Relaxed structures from a DFT study of V on Si's site at the C core of the 30° Shockley partial in SiC (F-43m)

They can include metastable forms and reference structures, such as a clean host or a free molecule. Learned potentials proposed many of the starting structures, and made any amorphous part.

The defect in the dipole's cell (C288Si287V, net moment 1 μB), relaxed in r2SCAN:
576
Lattice="16.4965 -15.1155 0.7512 15.6266 15.1155 -0.6638 0 0 12.3218" pbc="T T T"
C 9.608 7.23 -0.271
Si 20.341 5.345 -0.168
C 20.322 7.223 -0.173
Si 11.405 7.854 -0.188
Si 22.092 7.857 -0.23
C 11.424 9.748 -0.167
C 16.853 2.197 -0.055
Si 13.274 2.826 -0.092
Si 18.617 2.83 -0.08
C 13.224 4.711 -0.142
C 18.573 4.713 -0.124
Si 15.005 5.337 -0.122
C 14.987 7.223 -0.132
Si 16.767 7.848 -0.129
C 16.77 9.732 -0.104
Si 13.22 10.371 -0.106
Si 18.546 10.354 -0.125
C 18.564 12.234 -0.074
Si 11.67 0.303 0.035
C 13.268 12.261 -0.036
Si 15.067 12.897 -0.017
C 9.977 -0.357 0.098
Si 9.986 -2.251 0.217
Si 20.632 -2.188 0.179
C 22.52 -5.333 0.32
C 8.275 -3.005 0.34
C 24.321 -2.76 0.334
C 6.463 -5.395 0.449
Si 8.254 -4.822 0.357
Si 24.315 -4.681 0.389
Si 4.705 -2.264 0.525
C 4.732 -0.399 0.608
Si 26.149 -2.174 0.654
C 31.681 -0.322 0.847
Si 3.062 0.311 0.753
Si 29.928 0.317 0.898
C 3.243 2.203 0.925
C 26.303 -0.285 0.956
Si 5.061 2.81 0.995
C 7.383 -0.525 1.121
Si 26.523 2.894 1.137
C 5.101 4.711 1.066
C 26.545 4.765 1.168
Si 6.907 5.319 1.195
Si 8.709 7.875 1.243
C 8.786 2.154 1.324
C 24.752 2.347 1.256
C 10.528 4.705 1.331
Si 22.995 5.387 1.285
C 22.984 7.254 1.293
Si 10.569 2.814 1.385
Si 21.272 2.845 1.401
C 15.904 4.71 1.427
C 21.236 4.727 1.364
Si 12.316 5.336 1.382
Si 17.678 5.339 1.416
C 12.306 7.227 1.366
C 17.658 7.222 1.407
Si 19.433 7.849 1.378
Si 14.094 7.852 1.406
C 14.106 9.742 1.433
C 19.431 9.729 1.398
Si 15.892 10.368 1.448
C 23.087 -0.31 1.491
Si 8.992 0.276 1.55
C 14.181 2.196 1.473
C 19.516 2.205 1.465
Si 15.952 2.825 1.473
C 15.934 12.259 1.51
Si 17.721 12.892 1.496
C 12.522 -0.323 1.614
C 17.844 -0.318 1.583
Si 14.278 0.31 1.581
Si 19.6 0.32 1.551
Si 24.727 0.528 1.592
C 14.402 -12.902 1.694
Si 16.186 -12.272 1.676
C 16.231 -10.381 1.734
Si 18.018 -9.755 1.747
Si 16.219 -4.719 1.738
C 16.172 -2.833 1.686
Si 12.607 -2.208 1.701
Si 17.942 -2.203 1.683
Si 12.69 -9.736 1.779
C 12.691 -7.856 1.795
C 18.032 -7.864 1.767
Si 14.465 -7.231 1.765
Si 19.82 -7.238 1.804
C 14.446 -5.347 1.75
C 19.811 -5.346 1.782
Si 10.886 -4.733 1.81
Si 21.598 -4.712 1.83
C 10.852 -2.85 1.771
C 21.556 -2.822 1.764
Si 7.357 -2.3 1.814
Si 23.334 -2.158 1.786
C 23.417 -7.885 1.922
Si 9.136 -7.249 1.893
C 9.124 -5.38 1.902
C 25.22 -5.329 1.965
Si 5.576 -4.765 2.006
C 5.586 -2.887 2.033
Si 27.026 -4.726 2.113
V 5.828 0.275 2.142
C 27.066 -2.833 2.189
Si 28.884 -2.216 2.264
C 2.188 -0.327 2.281
Si 0.441 0.315 2.328
C 29.029 -0.322 2.417
Si 27.297 0.324 2.505
C 6.007 2.222 2.555
C 27.379 2.225 2.646
Si 25.661 5.385 2.73
Si 7.834 2.762 2.803
Si 23.891 2.947 2.825
C 7.824 4.678 2.774
C 23.877 4.799 2.814
Si 9.613 5.329 2.844
C 9.612 7.234 2.81
Si 22.095 7.866 2.849
C 22.164 2.224 2.941
C 13.221 4.708 2.94
Si 20.343 5.348 2.912
C 14.988 7.224 2.949
C 20.324 7.229 2.907
Si 11.406 7.858 2.893
C 11.422 9.753 2.914
Si 22.223 0.332 3.041
C 11.482 2.186 2.968
C 16.856 2.198 3.024
Si 13.267 2.82 2.992
Si 18.619 2.831 3
C 18.575 4.715 2.955
Si 15.003 5.336 2.96
Si 16.77 7.851 2.952
C 16.777 9.74 2.977
Si 13.217 10.373 2.975
Si 18.558 10.366 2.957
C 13.26 12.264 3.048
C 18.597 12.258 3.009
C 15.19 -0.32 3.126
C 20.486 -0.31 3.119
Si 11.578 0.304 3.125
Si 16.944 0.312 3.109
Si 15.057 12.898 3.066
C 17.06 -12.904 3.205
Si 18.857 -12.275 3.222
C 13.51 -2.839 3.24
C 18.854 -2.832 3.249
Si 15.271 -2.205 3.214
C 9.775 -0.34 3.2
Si 13.529 -12.265 3.254
C 13.567 -10.375 3.304
C 18.906 -10.383 3.288
Si 20.703 -9.762 3.346
Si 15.347 -9.749 3.282
C 15.355 -7.86 3.302
Si 11.802 -7.235 3.347
Si 17.136 -7.234 3.303
C 11.785 -5.357 3.335
C 17.12 -5.346 3.287
Si 13.552 -4.722 3.29
Si 18.901 -4.719 3.305
Si 9.939 -2.217 3.302
Si 20.629 -2.194 3.265
C 10.032 -7.866 3.406
C 20.722 -7.864 3.359
Si 22.517 -7.237 3.434
C 22.522 -5.328 3.399
Si 8.216 -4.733 3.443
C 8.175 -2.811 3.435
C 24.331 -2.749 3.411
C 6.456 -5.375 3.53
Si 24.318 -4.676 3.468
Si 4.76 -2.239 3.629
Si 26.179 -2.185 3.731
C 4.885 -0.357 3.791
Si 3.124 0.311 3.826
C 31.654 -0.322 3.933
C 26.419 -0.317 4.047
Si 29.906 0.318 3.989
Si 24.774 0.527 3.957
C 3.258 2.208 4.001
Si 5.072 2.832 4.077
C 5.102 4.725 4.148
Si 26.538 2.902 4.222
C 26.551 4.77 4.249
C 24.782 2.341 4.342
Si 6.908 5.326 4.273
Si 8.71 7.877 4.323
C 8.758 2.135 4.427
C 10.521 4.697 4.414
C 21.234 4.729 4.444
Si 22.993 5.39 4.372
C 12.304 7.224 4.446
C 22.983 7.256 4.372
C 19.512 2.205 4.545
Si 10.557 2.8 4.476
Si 21.268 2.846 4.484
C 15.905 4.71 4.507
Si 12.313 5.331 4.464
Si 17.678 5.339 4.496
C 17.658 7.222 4.488
Si 19.432 7.848 4.459
Si 14.093 7.851 4.486
C 14.106 9.741 4.512
C 19.428 9.728 4.482
Si 15.893 10.369 4.527
C 23.197 -0.273 4.596
Si 14.281 0.309 4.641
Si 19.588 0.32 4.64
C 14.183 2.195 4.55
Si 15.953 2.825 4.552
C 15.933 12.259 4.585
Si 17.719 12.899 4.571
C 12.527 -0.327 4.659
C 17.837 -0.318 4.667
C 14.394 -12.901 4.776
Si 16.179 -12.269 4.756
C 16.229 -10.379 4.814
Si 18.016 -9.75 4.828
C 18.032 -7.86 4.848
Si 14.466 -7.23 4.847
C 14.446 -5.346 4.833
Si 16.219 -4.719 4.82
C 10.853 -2.856 4.825
C 16.171 -2.834 4.769
C 21.573 -2.808 4.844
Si 12.607 -2.212 4.767
Si 17.939 -2.203 4.766
Si 8.921 0.265 4.815
Si 12.694 -9.734 4.861
C 12.693 -7.854 4.877
Si 19.821 -7.233 4.885
C 9.125 -5.382 4.946
C 19.815 -5.34 4.863
Si 10.888 -4.737 4.876
Si 21.604 -4.703 4.911
Si 23.363 -2.14 4.873
C 23.417 -7.881 5.002
Si 9.136 -7.249 4.953
C 25.219 -5.327 5.046
Si 5.573 -4.77 5.098
C 5.577 -2.903 5.147
Si 7.333 -2.294 5.09
Si 27.025 -4.725 5.199
C 27.061 -2.833 5.283
C 2.183 -0.32 5.337
Si 28.877 -2.209 5.353
Si 0.439 0.318 5.392
Si 5.706 0.297 5.389
C 29.005 -0.315 5.521
Si 27.25 0.336 5.605
C 5.954 2.182 5.622
C 7.332 -0.486 5.676
C 27.378 2.23 5.732
Si 25.657 5.387 5.809
Si 7.798 2.763 5.88
Si 23.896 2.906 5.893
C 7.808 4.676 5.854
C 23.881 4.777 5.888
Si 9.606 5.325 5.925
C 9.609 7.231 5.89
Si 22.093 7.858 5.93
C 11.502 2.187 6.047
C 22.161 2.225 6.016
C 13.225 4.711 6.02
C 18.573 4.713 6.037
Si 15.005 5.338 6.04
Si 20.341 5.346 5.993
C 14.988 7.224 6.029
C 20.322 7.224 5.987
Si 11.405 7.855 5.973
Si 16.768 7.85 6.033
C 11.424 9.749 5.994
Si 18.549 10.362 6.037
Si 22.257 0.343 6.103
C 16.854 2.197 6.106
Si 13.274 2.826 6.07
Si 18.618 2.83 6.081
C 16.772 9.737 6.057
Si 13.22 10.371 6.055
C 18.568 12.248 6.09
C 13.267 12.262 6.126
Si 15.065 12.898 6.145
C 15.174 -0.319 6.207
C 20.502 -0.304 6.182
Si 11.666 0.301 6.196
Si 16.935 0.311 6.19
C 17.059 -12.902 6.281
Si 13.527 -12.266 6.338
Si 18.857 -12.27 6.297
C 13.5 -2.836 6.32
C 18.857 -2.83 6.327
Si 15.264 -2.204 6.294
Si 20.632 -2.187 6.34
C 9.971 -0.362 6.264
C 13.568 -10.376 6.385
C 18.905 -10.38 6.366
Si 20.701 -9.758 6.428
Si 15.347 -9.749 6.364
C 15.356 -7.861 6.383
C 20.721 -7.862 6.441
Si 11.798 -7.232 6.427
Si 17.136 -7.233 6.385
C 11.777 -5.351 6.416
C 17.122 -5.346 6.368
Si 13.547 -4.72 6.371
Si 18.903 -4.717 6.385
Si 9.987 -2.252 6.38
C 10.024 -7.854 6.485
Si 22.516 -7.238 6.515
C 22.52 -5.33 6.481
Si 8.253 -4.816 6.518
Si 24.315 -4.68 6.55
C 8.272 -2.994 6.508
C 24.321 -2.759 6.495
C 6.464 -5.394 6.609
Si 4.705 -2.233 6.708
Si 26.149 -2.173 6.815
C 4.73 -0.336 6.84
Si 3.042 0.32 6.915
C 31.676 -0.321 7.012
C 26.303 -0.285 7.117
Si 29.925 0.318 7.061
C 3.235 2.212 7.084
Si 5.056 2.824 7.151
C 5.098 4.717 7.229
Si 26.524 2.894 7.297
C 26.545 4.765 7.328
C 7.367 -0.502 7.42
C 24.752 2.347 7.417
Si 6.904 5.322 7.356
Si 22.995 5.385 7.445
Si 8.709 7.874 7.404
C 8.786 2.146 7.481
Si 10.567 2.811 7.547
C 10.526 4.703 7.491
C 21.236 4.727 7.524
Si 12.315 5.335 7.543
C 12.305 7.226 7.527
C 22.985 7.252 7.452
Si 19.433 7.849 7.538
C 14.182 2.195 7.633
C 19.516 2.204 7.626
Si 15.953 2.825 7.634
Si 21.272 2.844 7.561
C 15.904 4.71 7.588
Si 17.678 5.339 7.577
C 17.658 7.222 7.568
Si 14.093 7.852 7.567
C 14.106 9.742 7.594
C 19.431 9.729 7.558
Si 15.892 10.369 7.609
C 17.844 -0.318 7.743
C 23.087 -0.31 7.652
Si 9.001 0.268 7.722
Si 14.28 0.31 7.74
Si 19.6 0.32 7.711
C 15.932 12.259 7.671
Si 17.719 12.894 7.659
Si 16.183 -12.271 7.838
C 16.172 -2.833 7.847
Si 17.942 -2.202 7.844
C 12.526 -0.325 7.772
Si 24.727 0.528 7.753
C 14.4 -12.901 7.856
C 16.23 -10.38 7.896
Si 18.016 -9.753 7.91
Si 12.691 -9.737 7.94
C 18.031 -7.862 7.93
Si 14.465 -7.231 7.926
C 14.446 -5.347 7.911
C 19.81 -5.345 7.945
Si 16.22 -4.719 7.899
C 10.857 -2.855 7.93
C 21.556 -2.822 7.926
Si 12.61 -2.21 7.86
Si 23.334 -2.158 7.947
C 12.691 -7.856 7.955
Si 19.819 -7.235 7.967
Si 10.889 -4.736 7.969
Si 21.597 -4.711 7.992
Si 7.359 -2.308 7.99
C 23.416 -7.883 8.083
Si 9.137 -7.251 8.051
C 9.127 -5.384 8.059
C 25.22 -5.329 8.127
Si 5.577 -4.767 8.165
C 5.59 -2.896 8.193
Si 27.026 -4.726 8.274
Si 5.796 0.273 8.283
C 27.065 -2.833 8.35
Si 28.883 -2.216 8.425
C 2.184 -0.326 8.446
Si 0.439 0.315 8.493
C 29.028 -0.322 8.58
Si 27.295 0.324 8.667
C 5.99 2.152 8.678
C 27.378 2.225 8.808
Si 7.818 2.746 8.946
C 7.814 4.665 8.931
Si 25.661 5.384 8.891
Si 23.891 2.947 8.986
C 23.877 4.799 8.975
Si 9.607 5.322 9.004
C 9.608 7.229 8.971
Si 22.096 7.862 9.008
C 11.485 2.184 9.127
C 22.164 2.224 9.102
C 13.22 4.707 9.1
C 18.575 4.714 9.116
Si 15.003 5.336 9.12
Si 20.343 5.347 9.073
C 14.988 7.223 9.109
C 20.324 7.227 9.067
Si 11.404 7.855 9.054
Si 16.769 7.851 9.113
C 16.777 9.739 9.137
C 11.42 9.751 9.075
Si 13.216 10.372 9.136
Si 18.559 10.364 9.117
Si 22.223 0.332 9.202
C 16.857 2.198 9.185
Si 13.267 2.82 9.152
Si 18.619 2.831 9.16
C 13.259 12.264 9.209
C 18.6 12.256 9.168
Si 15.056 12.897 9.227
C 15.191 -0.32 9.286
C 20.485 -0.31 9.28
Si 11.59 0.302 9.286
Si 16.945 0.312 9.269
C 17.058 -12.904 9.367
Si 13.528 -12.265 9.416
Si 18.855 -12.275 9.382
Si 15.346 -9.748 9.445
C 17.12 -5.346 9.449
C 13.511 -2.84 9.401
C 18.853 -2.831 9.41
Si 15.271 -2.205 9.374
Si 20.628 -2.194 9.426
C 9.801 -0.346 9.358
C 13.567 -10.375 9.465
C 18.905 -10.383 9.451
Si 20.702 -9.764 9.509
C 15.354 -7.86 9.463
C 20.721 -7.865 9.522
Si 11.802 -7.236 9.507
Si 17.135 -7.234 9.465
C 11.786 -5.358 9.496
Si 13.552 -4.723 9.451
Si 18.901 -4.718 9.467
Si 9.948 -2.224 9.461
C 10.033 -7.868 9.566
Si 22.516 -7.238 9.596
C 22.521 -5.329 9.561
Si 8.222 -4.745 9.601
Si 24.318 -4.677 9.629
C 8.187 -2.833 9.591
C 24.331 -2.749 9.572
C 6.459 -5.382 9.687
Si 4.768 -2.247 9.779
Si 26.179 -2.185 9.893
C 4.943 -0.353 9.873
Si 3.146 0.3 9.974
C 31.653 -0.323 10.096
Si 24.773 0.527 10.118
C 26.419 -0.318 10.209
Si 29.905 0.318 10.152
C 3.262 2.195 10.157
Si 5.075 2.803 10.223
C 5.106 4.704 10.302
Si 26.537 2.902 10.383
C 26.551 4.77 10.411
Si 6.907 5.318 10.432
C 24.781 2.341 10.503
Si 22.993 5.389 10.533
C 22.983 7.255 10.534
Si 8.708 7.873 10.484
C 8.755 2.127 10.578
Si 10.554 2.797 10.633
Si 21.268 2.846 10.645
C 10.519 4.694 10.574
C 21.234 4.728 10.605
Si 12.312 5.33 10.624
C 12.303 7.222 10.606
C 17.657 7.22 10.648
Si 14.092 7.849 10.646
Si 19.432 7.845 10.619
C 19.428 9.723 10.641
C 14.184 2.195 10.711
C 19.512 2.205 10.706
Si 15.954 2.825 10.713
C 15.904 4.71 10.668
Si 17.678 5.337 10.657
C 14.106 9.74 10.672
Si 15.893 10.367 10.687
C 15.934 12.258 10.745
Si 17.722 12.892 10.73
C 12.534 -0.327 10.822
C 17.836 -0.318 10.828
C 23.196 -0.273 10.757
Si 14.285 0.309 10.803
Si 19.588 0.32 10.801
C 14.394 -12.902 10.937
Si 16.18 -12.27 10.918
C 16.17 -2.833 10.93
Si 12.61 -2.212 10.929
Si 17.939 -2.202 10.927
C 16.229 -10.38 10.976
Si 18.016 -9.752 10.99
Si 12.693 -9.734 11.022
C 12.692 -7.854 11.039
C 18.032 -7.861 11.01
Si 14.465 -7.23 11.008
Si 19.821 -7.235 11.047
C 14.445 -5.346 10.994
C 19.814 -5.341 11.025
Si 10.889 -4.739 11.038
Si 16.219 -4.719 10.981
C 10.856 -2.858 10.987
C 21.573 -2.809 11.005
Si 23.363 -2.14 11.034
Si 8.942 0.257 10.951
Si 9.137 -7.253 11.114
C 9.127 -5.389 11.107
Si 21.604 -4.704 11.072
C 23.416 -7.886 11.162
C 25.218 -5.33 11.207
Si 7.347 -2.318 11.23
Si 5.576 -4.781 11.252
C 5.585 -2.92 11.295
Si 27.024 -4.727 11.359
C 27.06 -2.834 11.444
Si 28.877 -2.21 11.514
C 2.201 -0.326 11.489
Si 0.449 0.315 11.55
Si 5.737 0.271 11.519
C 29.004 -0.315 11.682
C 7.368 -0.51 11.774
Si 27.249 0.336 11.767
C 5.962 2.163 11.783
C 27.378 2.23 11.894
Si 7.802 2.758 12.037
C 7.809 4.672 12.013
Si 25.656 5.387 11.971
Si 23.896 2.906 12.055
C 23.881 4.778 12.05
Si 9.606 5.323 12.085
C 11.502 2.188 12.206
C 22.16 2.225 12.177
C 20.502 -0.304 12.343
Si 22.257 0.343 12.265
C 17.064 -12.905 12.441
C 15.174 -0.319 12.37
Si 16.935 0.311 12.352
Si 13.527 -12.266 12.499
Si 18.863 -12.28 12.456
C 13.568 -10.376 12.547
C 18.908 -10.387 12.526
Si 15.346 -9.749 12.526
C 15.355 -7.861 12.544
Si 17.136 -7.234 12.546
C 17.122 -5.346 12.529
Si 13.546 -4.719 12.533
Si 18.903 -4.717 12.546
C 13.499 -2.835 12.483
C 18.857 -2.83 12.488
Si 15.264 -2.204 12.456
Si 20.705 -9.77 12.584
C 10.024 -7.854 12.648
C 20.722 -7.87 12.599
Si 11.798 -7.231 12.589
C 11.776 -5.35 12.579
Si 22.516 -7.242 12.675
